Computed values

Formula & System & Theory & Remark & Result \\
\hline
amorphous InGaZnO4 & O atom (bonded to 1 In, 1 Ga and 2 Zn; 3.61 Å from the defect) at interstitial H (charge +1; as a hydroxyl; nearest metals Ga at 2.4 Å, In at 2.6 Å, Ga at 2.8 Å, Ga at 2.9 Å and Zn at 3.0 Å) & HSE06 on r2SCAN geometries & such values missed their lab check; a learned potential made the glass; includes a lasting rearrangement of the glass & ¹⁷O quadrupole coupling constant (C_Q) 2.47 MHz \\
amorphous In-Zn oxide (In:Zn = 1:3) & O atom (bonded to 2 In and 2 Zn at 2.05 to 2.18 Å), defect-free, quenched sample 1 & r2SCAN & such values missed their lab check; a learned potential made the glass & ¹⁷O quadrupole coupling constant (C_Q) -1.93 MHz; η_Q 0.20 \\
amorphous In-Ga-Zn oxide (In:Ga:Zn = 4:1:1) & O atom (bonded to 4 In; 2.75 Å from the defect) at an O vacancy holding two H (charge +2; as one H on metal and a hydroxyl; the missing O was bonded to 3 In and 1 Zn; nearest metals Zn at 1.9 Å, In at 2.1 Å, In at 2.2 Å, In at 2.4 Å and In at 3.6 Å) & LAK on r2SCAN geometries & such values missed their lab check; a learned potential made the glass & ¹⁷O quadrupole coupling constant (C_Q) 1.49 MHz \\
amorphous In-Ga-Zn-O (In:Ga:Zn = 4:2:3) & O atom (bonded to 1 In, 1 Ga and 1 Zn; 1.50 Å from the defect) at an O vacancy holding two H (charge +2; as one H on metal and a hydroxyl; the missing O was bonded to 2 In and 2 Ga; nearest metals Ga at 1.8 Å, Ga at 2.2 Å, In at 2.4 Å, In at 2.5 Å and Zn at 3.5 Å) & r2SCAN & such values missed their lab check; a learned potential made the glass & ¹⁷O quadrupole coupling constant (C_Q) 3.92 MHz; η_Q 0.56 \\